{"compound": "rocksaline MgMoN2", "system": "+1.5% shear strain between [11-20] and [0001]", "method": "DD-RSH-CAM", "onset of strong absorption (10 per μm) [eV]": 2.899, "reflectance at 589 nm [%]": 31.14, "refractive index at 589 nm": 3.525, "extinction coefficient at 589 nm": 0.000, "refractive index at 193 nm": 3.098, "extinction coefficient at 193 nm": 1.864}
{"compound": "Cd5Hg3S8", "space_group": "P3m1, trigonal", "system": "P3m1 order with 25% unlike pairs", "method": "PBEsol", "onset of strong absorption (10 per μm) [eV]": 2.203, "reflectance at 589 nm [%]": 23.45, "refractive index at 589 nm": 2.801, "extinction coefficient at 589 nm": 0.434, "refractive index at 193 nm": 2.517, "extinction coefficient at 193 nm": 1.953}
{"compound": "BaSr3O8", "space_group": "Pmm2, orthorhombic", "system": "+2.25% shear strain between [001] and [100]", "method": "PBEsol", "onset of strong absorption (10 per μm) [eV]": 5.431, "reflectance at 589 nm [%]": 8.646, "refractive index at 589 nm": 1.833, "extinction coefficient at 589 nm": 0.000, "refractive index at 193 nm": 2.176, "extinction coefficient at 193 nm": 0.322}
{"compound": "ZrRuFeGe", "space_group": "F-43m, cubic", "method": "r2SCAN", "onset of strong absorption (10 per μm) [eV]": 1.104, "reflectance at 589 nm [%]": 54.38, "refractive index at 589 nm": 5.700, "extinction coefficient at 589 nm": 2.256, "refractive index at 193 nm": 1.556, "extinction coefficient at 193 nm": 2.325}
{"compound": "RbIBr6", "space_group": "R-3m, rhombohedral", "method": "r2SCAN", "onset of strong absorption (10 per μm) [eV]": 1.114, "refractive index at 589 nm": 2.003, "refractive index at 193 nm": 1.660, "extinction coefficient at 193 nm": 0.225}
{"compound": "BeMnSe2", "space_group": "I-42d, tetragonal", "method": "RS-DDH", "onset of strong absorption (10 per μm) [eV]": 3.598, "reflectance at 589 nm [%]": 18.86, "refractive index at 589 nm": 2.535, "extinction coefficient at 589 nm": 0.000, "refractive index at 193 nm": 2.520, "extinction coefficient at 193 nm": 1.244}
{"compound": "Ni2In-type calcium hydride", "system": "started as Cmcm", "method": "OFR2", "onset of strong absorption (10 per μm) [eV]": 2.769, "reflectance at 589 nm [%]": 17.97, "refractive index at 589 nm": 2.472, "extinction coefficient at 589 nm": 0.000, "refractive index at 193 nm": 1.140, "extinction coefficient at 193 nm": 1.572}
{"compound": "Al2SeSCl2", "space_group": "Pm, monoclinic", "method": "TASK", "onset of strong absorption (10 per μm) [eV]": 6.240, "reflectance at 589 nm [%]": 8.929, "refractive index at 589 nm": 1.852, "extinction coefficient at 589 nm": 0.000, "refractive index at 193 nm": 2.545, "extinction coefficient at 193 nm": 0.181}
{"compound": "CaSn2S3", "space_group": "P-3m1", "system": "at 1.5 GPa", "method": "r2SCAN", "onset of strong absorption (10 per μm) [eV]": 2.019, "reflectance at 589 nm [%]": 38.29, "refractive index at 589 nm": 4.168, "extinction coefficient at 589 nm": 0.554, "refractive index at 193 nm": 1.143, "extinction coefficient at 193 nm": 2.054}
{"compound": "double perovskite LiLa2RuO6", "system": "+1.2% biaxial strain in the (001) plane", "method": "PBEsol", "onset of strong absorption (10 per μm) [eV]": 1.900, "reflectance at 589 nm [%]": 32.51, "refractive index at 589 nm": 3.275, "extinction coefficient at 589 nm": 1.065, "refractive index at 193 nm": 2.283, "extinction coefficient at 193 nm": 1.298}
{"compound": "Li2CuSbS4", "space_group": "Pc", "system": "+1% biaxial strain in the (001) plane", "method": "PBEsol", "onset of strong absorption (10 per μm) [eV]": 1.463, "reflectance at 589 nm [%]": 18.00, "refractive index at 589 nm": 2.265, "extinction coefficient at 589 nm": 0.623, "refractive index at 193 nm": 1.920, "extinction coefficient at 193 nm": 1.769}
{"compound": "HfSn4S4Se6", "space_group": "P3m1, trigonal", "system": "-1% biaxial strain in the (0001) plane", "method": "HSE06+D3(BJ)", "onset of strong absorption (10 per μm) [eV]": 2.534, "reflectance at 589 nm [%]": 28.67, "refractive index at 589 nm": 3.302, "extinction coefficient at 589 nm": 0.093, "refractive index at 193 nm": 2.662, "extinction coefficient at 193 nm": 2.341}
{"compound": "CaWSe4", "space_group": "I41/a, tetragonal", "method": "GW (G0W0@r2SCAN)", "onset of strong absorption (10 per μm) [eV]": 2.166, "reflectance at 589 nm [%]": 32.30, "refractive index at 589 nm": 3.592, "extinction coefficient at 589 nm": 0.370, "refractive index at 193 nm": 1.746, "extinction coefficient at 193 nm": 1.762}
{"compound": "ST12 silicon", "experiment": "Si (Fd-3m): refractive index 3.42 (at 4000 nm)", "method": "LC-ωPBE", "onset of strong absorption (10 per μm) [eV]": 6.518, "reflectance at 589 nm [%]": 25.50, "refractive index at 589 nm": 3.040, "extinction coefficient at 589 nm": 0.000, "refractive index at 193 nm": 5.022, "extinction coefficient at 193 nm": 0.077}
{"compound": "CsInBiH", "space_group": "P3m1, trigonal", "system": "+1% biaxial strain in the (0001) plane", "method": "sX-LDA", "onset of strong absorption (10 per μm) [eV]": 1.563, "reflectance at 589 nm [%]": 32.86, "refractive index at 589 nm": 3.445, "extinction coefficient at 589 nm": 0.875, "refractive index at 193 nm": 0.738, "extinction coefficient at 193 nm": 1.619}
{"compound": "Cd2BiSbO6", "space_group": "R-3, rhombohedral", "method": "MS2", "onset of strong absorption (10 per μm) [eV]": 2.841, "reflectance at 589 nm [%]": 19.00, "refractive index at 589 nm": 2.546, "extinction coefficient at 589 nm": 0.000, "refractive index at 193 nm": 1.955, "extinction coefficient at 193 nm": 1.249}
{"compound": "CaSiF6", "space_group": "R-3", "method": "HSE06", "remark": "doubtful: it relaxed to a cell whose proportions differ from the given one's by over 8%", "onset of strong absorption (10 per μm) [eV]": 10.99, "reflectance at 589 nm [%]": 1.728, "refractive index at 589 nm": 1.303, "extinction coefficient at 589 nm": 0.000, "refractive index at 193 nm": 1.339, "extinction coefficient at 193 nm": 0.000}
{"compound": "Al6As5Sb", "space_group": "Pm, monoclinic", "method": "r2SCAN", "onset of strong absorption (10 per μm) [eV]": 3.037, "reflectance at 589 nm [%]": 29.11, "refractive index at 589 nm": 3.344, "extinction coefficient at 589 nm": 0.020, "refractive index at 193 nm": 1.302, "extinction coefficient at 193 nm": 2.720}
{"compound": "CsRbSn2O3", "space_group": "R-3m, rhombohedral", "method": "PBEsol", "onset of strong absorption (10 per μm) [eV]": 2.604, "reflectance at 589 nm [%]": 18.01, "refractive index at 589 nm": 2.426, "extinction coefficient at 589 nm": 0.312, "refractive index at 193 nm": 1.646, "extinction coefficient at 193 nm": 0.666}
{"compound": "ilmenite-type zinc metagermanate", "space_group": "R-3, rhombohedral", "method": "PBEsol", "onset of strong absorption (10 per μm) [eV]": 4.007, "reflectance at 589 nm [%]": 13.96, "refractive index at 589 nm": 2.193, "extinction coefficient at 589 nm": 0.000, "refractive index at 193 nm": 2.283, "extinction coefficient at 193 nm": 0.707}
{"compound": "K2HfHF5", "space_group": "Amm2", "system": "at 4 GPa", "method": "r2SCAN", "onset of strong absorption (10 per μm) [eV]": 6.038, "reflectance at 589 nm [%]": 5.758, "refractive index at 589 nm": 1.631, "extinction coefficient at 589 nm": 0.000, "refractive index at 193 nm": 2.044, "extinction coefficient at 193 nm": 0.644}
{"compound": "SrPbHf2O6", "space_group": "Pmma, orthorhombic", "system": "Pmma order with 67% unlike pairs", "method": "PBE0", "remark": "doubtful", "onset of strong absorption (10 per μm) [eV]": 5.785}
{"compound": "thortveitite-type magnesium pyroarsenate", "system": "+1% uniaxial strain along [010]", "method": "PBEsol0", "onset of strong absorption (10 per μm) [eV]": 7.124, "reflectance at 589 nm [%]": 6.270, "refractive index at 589 nm": 1.668, "extinction coefficient at 589 nm": 0.000, "refractive index at 193 nm": 1.909, "extinction coefficient at 193 nm": 0.044}
{"compound": "Be2Si2BiAs3", "space_group": "C2, monoclinic", "method": "HSE06", "onset of strong absorption (10 per μm) [eV]": 2.651, "reflectance at 589 nm [%]": 32.57, "refractive index at 589 nm": 3.659, "extinction coefficient at 589 nm": 0.027, "refractive index at 193 nm": 1.855, "extinction coefficient at 193 nm": 2.881}
{"compound": "K2HfBr5I", "space_group": "I4mm, tetragonal", "method": "rev-vdW-DF2", "onset of strong absorption (10 per μm) [eV]": 2.906, "reflectance at 589 nm [%]": 15.12, "refractive index at 589 nm": 2.273, "extinction coefficient at 589 nm": 0.000, "refractive index at 193 nm": 2.369, "extinction coefficient at 193 nm": 0.815}
{"compound": "Ga6PAs5", "space_group": "R3, rhombohedral", "method": "SCAN+rVV10", "onset of strong absorption (10 per μm) [eV]": 2.254, "reflectance at 589 nm [%]": 36.22, "refractive index at 589 nm": 4.003, "extinction coefficient at 589 nm": 0.270, "refractive index at 193 nm": 1.240, "extinction coefficient at 193 nm": 2.855}
{"compound": "LaTaN2O", "space_group": "Fmmm, orthorhombic", "system": "started as C2/m", "method": "HSEsol", "onset of strong absorption (10 per μm) [eV]": 2.190, "reflectance at 589 nm [%]": 29.58, "refractive index at 589 nm": 3.325, "extinction coefficient at 589 nm": 0.425, "refractive index at 193 nm": 2.054, "extinction coefficient at 193 nm": 1.375}
{"compound": "BaZn2Si2O7", "space_group": "Cmcm, orthorhombic", "system": "+1.5% shear strain between [100] and [001]", "method": "PBEsol", "onset of strong absorption (10 per μm) [eV]": 5.136, "reflectance at 589 nm [%]": 8.350, "refractive index at 589 nm": 1.813, "extinction coefficient at 589 nm": 0.000, "refractive index at 193 nm": 2.082, "extinction coefficient at 193 nm": 0.334}
{"compound": "Ti2PtNiSi2", "space_group": "R3m, rhombohedral", "system": "+2.4% uniaxial strain along [11-20]", "method": "PBEsol", "onset of strong absorption (10 per μm) [eV]": 1.456, "reflectance at 589 nm [%]": 58.06, "refractive index at 589 nm": 5.430, "extinction coefficient at 589 nm": 3.232, "refractive index at 193 nm": 1.702, "extinction coefficient at 193 nm": 2.547}
{"compound": "Mg2AsN3", "space_group": "Cmc21", "system": "+2.25% shear strain between [100] and [001]", "method": "r2SCAN", "onset of strong absorption (10 per μm) [eV]": 4.600, "reflectance at 589 nm [%]": 13.90, "refractive index at 589 nm": 2.189, "extinction coefficient at 589 nm": 0.000, "refractive index at 193 nm": 2.593, "extinction coefficient at 193 nm": 0.859}
{"compound": "Cs2RbAsF6", "space_group": "Fm-3m, cubic", "method": "PBEsol", "onset of strong absorption (10 per μm) [eV]": 4.518, "reflectance at 589 nm [%]": 6.856, "refractive index at 589 nm": 1.710, "extinction coefficient at 589 nm": 0.000, "refractive index at 193 nm": 1.702, "extinction coefficient at 193 nm": 0.008}
{"compound": "AuAlSnSe4", "space_group": "C2", "system": "C2 order", "method": "HSE06", "onset of strong absorption (10 per μm) [eV]": 1.380, "reflectance at 589 nm [%]": 28.97, "refractive index at 589 nm": 3.124, "extinction coefficient at 589 nm": 0.764, "refractive index at 193 nm": 2.076, "extinction coefficient at 193 nm": 2.008}